Computed values

HSE06 predicts that a sodium atom occupying a silicon lattice site (Na_Si) in beta-Si₃N₄ (remark: this charge state isn't settled) has a distance from the Na atom to its nearest neighbour, N (charge -2) of 2.20 Å, a displacement of the Na atom from the lattice site (charge -2) of 1.99 Å, a distance from the Na atom to its nearest neighbour, N (charge -3) of 2.05 Å and a displacement of the Na atom from the lattice site (charge -3) of 0.14 Å. r2SCAN predicts that a sodium atom occupying a boron lattice site (Na_B) in BN (F4̄3m) (remark: this charge state isn't settled) has a distance from the Na atom to its nearest neighbour, N (charge +1) of 1.89 Å, a displacement of the Na atom from the lattice site (charge +1) of 0.05 Å, a distance from the Na atom to its nearest neighbour, N (charge 0) of 1.88 Å and a displacement of the Na atom from the lattice site (charge 0) of 0.06 Å.